{"formula": "hexagonal rhenium diboride", "sg": "P63/mmc, hexagonal", "xc": "r2SCAN+rVV10", "net magnetization [μB/atom]": 0.0}